First-principles data

Crystal & Symmetry & Case & Functional & Remark & Result \\
\hline
intermetallic VMo$_3$ & - & (010) slab, about 9 Å thick ({110} on the underlying cubic axes), with Nb for the outermost V & DFT-PBEsol & - & E$_{vac}$ − E$_F$ 4.72 eV \\
Zn3S2Se & Cmc21 & (110) surface, 3.8 Å film & DFT-r2SCAN & - & IP 6.42 eV \\
InGa4P5 & R3m & (11-20) surface, 5.9 Å film & DFT-r2SCAN & - & IP 5.61 eV \\
hafnium tungsten titanium carbide Hf$_2$WTiC$_4$ & R3m, rhombohedral & (11$\bar{2}$0) surface plane, 4.7 Å film & HSE12s & - & theoretical bandgap 0.00 eV \\
radium strontium platinum oxide Ra$_2$SrPtO$_6$ & Fm$\bar{3}$m, cubic & (110) surface plane, 9.1 Å film & HSE03 & doubtful: it includes the strain energy of another functional's geometry & surface energy σ 0.77 J/m2 \\
(100) intermetallic Mg$_2$LaPt$_2$ surface & I4/mmm, tetragonal & 10.2 Å film & N12 & doubtful: it includes the strain energy of another functional's geometry & surface energy σ 1.17 J/m2 \\
barium gold aluminum germanide Ba$_2$Au$_4$AlGe$_3$ & P$\bar{4}$m2, tetragonal & - & DFT-HSE06 & - & C33 103.5 GPa; C44 44.74 GPa; Poisson's ratio (Hill) 0.284 \\
intermetallic Co$_4$Pt$_3$Mn$_2$ & C2/m, monoclinic & - & DFT-PBEsol & - & volume per atom 12.6 Å^3/atom \\
Ni$_3$P (trinickel phosphide) & - & (001) slab, about 10 Å thick, with Cu for the outermost Ni & DFT-HSE06 & - & theoretical bandgap 0.00 eV \\
CoRu3Cu2Al6 & I4mm & - & mBEEF & doubtful: it includes the strain energy of another functional's geometry & ΔE$_{mix}$ vs. P4/mmm Ru$_2$CuAl$_3$ and P4/mmm Co$_2$CuAl$_3$ 6.508 meV atom⁻¹ \\
Cd2Hg3Te5 & Imm2 & (100) surface, 9.2 Å film & PBEsol+D3 & - & electron affinity χ 3.95 eV \\
cesium chromium telluride CsCrTe$_2$ & R3m, rhombohedral & - & MVS & - & largest on-site spin moment 3.551 μ_B \\
K2NiF4-type dicalcium silicate & - & Pd$_{Ca}$ center, 25% Pd & TPSSh & - & theoretical maximum gap around the Fermi energy 2.596 eV; theoretical gap between the highest occupied and lowest unoccupied levels 2.596 eV \\
lutetium aluminum silicide LuAlSi & Cmcm, orthorhombic & - & DFT-HSE06 & - & average DOS within approximately ±0.4 eV of the Fermi level 0.238 states/eV per atom \\
(100) intermetallic Sc$_3$Ir$_2$Cu surface & Cmmm, orthorhombic & 9.1 Å film & vdW-DF3-opt2 & - & E$_{vac}$ − E$_F$ 3.90 eV \\
α-cristobalite GeO2 & P41212 & (100) surface, 7.5 Å film & PBEsol+D3(BJ) & - & IP 7.41 eV \\
Zr3Ru2NiGa3 & P-62m & (10-10) surface, 6.1 Å film & DFT-PBEsol & - & average DOS within approximately ±0.2 eV of the Fermi level 0.677 states/eV per atom \\
Y2Cu2P3 & P-1 & neutral P-on-Cu antisite (site 2 of 2), 28-atom cell & DFT-r2SCAN & - & average nearest-neighbor outward relaxation at the defect site 0.143 Å; maximum host-atom displacement 0.378 Å \\
rubidium potassium sulfide RbKS & Pnma, orthorhombic & Cs$_{Rb}$ center, 1 in 8 & evGW0@r²SCAN & - & theoretical maximum gap around the Fermi energy 4.120 eV; theoretical gap between the highest occupied and lowest unoccupied levels 4.120 eV \\
magnesium cadmium telluride MgCd$_5$Te$_6$ & R3, rhombohedral & - & DFT-HSE06 & - & theoretical maximum gap around the Fermi energy 1.817 eV; theoretical gap between the highest occupied and lowest unoccupied levels 1.817 eV \\
(100) intermetallic MgZrRh surface & P4/nmm, tetragonal & 16.2 Å film & DFT (LDA) & - & average DOS within approximately ±0.2 eV of the Fermi level 0.666 states/eV per atom \\
SrMgC4 & C2/m & - & r²SCAN+D4 & - & average electron effective mass 0.47 m_e \\
Bi$_2$PoSe$_2$ & R3m, rhombohedral & two-dimensional crystal, 2 layers & rVV10 & doubtful: the gap is so narrow that the bands may be inverted & average electron effective mass 0.06 m_e \\
gamma-molybdenum monocarbide & P$\bar{6}$m2, hexagonal & Ge$_{Mo}$ center, 1 in 18 & rVV10 & - & average DOS within approximately ±0.4 eV of the Fermi level 0.301 states/eV per atom \\